Calculated properties

Task: estimate the HSE06+D3(BJ) result for C11H7AuIN (P-1) (at 2 GPa).
Answer: theoretical minimum direct band gap 3.228 eV

Task: estimate the PBEsol result for Cu₂Rh₇Sr₃ (R-3m) (under an applied pressure of 10 GPa).
Answer: DOS within ~0.4 eV of EF 1.083 states/eV per atom

Task: estimate the revTPSS result for MoZr₄N₄ (I4/m) (-0.75% equibiaxial strain in (001)).
Answer: DOS within ~0.2 eV of EF 0.217 states/eV per atom

Q: What does r2SCAN give for Mn2Co3GaS8 (R-3m) (remark: not the ground state)?
A: The magnetization M is 0.71 Bohr magnetons per atom.

Task: estimate the PBEsol+D3(BJ)+SOC result for SnInCa (P6₃/mmc) (under an applied pressure of 1 GPa).
Answer: DOS within ~0.2 eV of EF 0.355 states/eV per atom

Task: estimate the WC result for In2Ga2Sb3As (Pm) (remark: doubtful: it includes the strain energy of another functional's geometry).
Answer: E_f -0.12 eV per atom

Task: estimate the LDA result for cupric oxide (CuO) (Cmce) ([010], [100] shear strain component = +1.5%).
Answer: theoretical electronic band gap 0.00 eV

Q: What does PBEsol give for Ba2ZnO3 (Immm)?
A: The hole eff. mass (directional harmonic avg.) is 1.456 m_0.

Q: What does PBE give for V₃Ti₃Ge₅ (C2/m)?
A: The magnetization M is 0.00 Bohr magnetons per atom.

Q: What does r2SCAN give for Ba2AcLaO4I2 (Pm) (Amm2 order with 71% unlike pairs)?
A: The V/N is 27.1 Å^3/atom.

Task: estimate the PBEsol+DMFT result for Co₃Fe (Pm-3m) (lattice parameters set to TiCo₃ values).
Answer: largest screened d-shell local moment in the paramagnetic phase 2.021 Bohr magnetons and highest instantaneous on-site magnetic moment of the d electrons 2.491 Bohr magnetons

Q: What does PBEsol+DMFT give for Sc3RuIr2Ga3 (P-62m)?
A: The largest screened d-shell local moment in the paramagnetic phase is 0.074 Bohr magnetons, the highest instantaneous on-site magnetic moment of the d electrons is 1.461 Bohr magnetons and the ratio of the quasiparticle effective mass to the band mass is 1.022.

Task: estimate the HSE06 result for alpha-VSr₂O₄ (I4/mmm) (-1.5% equibiaxial strain in (001)).
Answer: magnetization M 0.14 Bohr magnetons per atom

Task: estimate the MACE-MPA-0 (machine-learned potential) result for Ir₂PtGe₄ (R-3m).
Answer: arithmetic mean of the Voigt and Reuss shear moduli 38.05 GPa, VRH Young's modulus 105.3 GPa, elastic stiffness constant C11 169.6 GPa, elastic stiffness constant C12 130.6 GPa, elastic stiffness constant C13 121.7 GPa and elastic stiffness constant C33 322.2 GPa

Task: estimate the PBEsol result for ordered Hf₀.₅Zr₀.₂₅Ti₀.₂₅N (C2/m) (+1% axial strain in the [100] direction).
Answer: DOS within ~0.2 eV of EF 0.355 states/eV per atom, E_strained − E_unstrained 1.090 meV atom⁻¹ and applied uniaxial stress (σ > 0 for tension) 3.548 GPa

Q: What does r2SCAN give for SrB₂S₄ (R-3)?
A: The theoretical electronic band gap is 3.35 eV.

Q: What does r2SCAN give for In₂CoFe₄ (R-3m)?
A: The magnetization M is 1.63 Bohr magnetons per atom.

Task: estimate the PBEsol result for ordered Zr₀.₅Ti₀.₅Ir₂Cu (P4/mmm) (under an applied pressure of 2 GPa).
Answer: DOS within ~0.4 eV of EF 0.707 states/eV per atom

Q: What does SevenNet-l3i5 (machine-learned potential) give for ZnNiCo₂Lu₄ (R-3m) (lattice parameters set to Sc₄Co₂NiZn values)?
A: The elastic stiffness constant C44 is 41.58 GPa, the Poisson's ratio (Voigt–Reuss–Hill average) is 0.397, the polycrystalline longitudinal sound velocity is 4.115 km s⁻¹, the transverse elastic wave velocity in the polycrystal is 1.702 km s⁻¹ and the Debye temperature from elastic constants is 226.1 K.

Task: estimate the HISS+SOC result for PdPt3Si4 (P-1).
Answer: DOS within ~0.4 eV of EF 0.195 states/eV per atom

Q: What does optPBE-vdW give for Sn2TiS6 (P-31m)?
A: The E_f is -0.76 eV per atom.

Task: estimate the AM05 result for CrK₃O₈ (I-42m).
Answer: largest atomic spin magnetic moment 0.944 Bohr magnetons

Q: What does r2SCAN give for ordered Hg₀.₈Zn₀.₂Se₀.₈Te₀.₂ (Imm2) (-1% equibiaxial strain in (001))?
A: The distance from Hg to its farthest first-shell neighbor is 2.806 Å and the ε⊥ (normal to the (001) plane) is 1.397 %.

Task: estimate the SevenNet-0 (machine-learned potential) result for Fe₃Mn₈Nb (P3m1).
Answer: V/N 11.7 Å^3/atom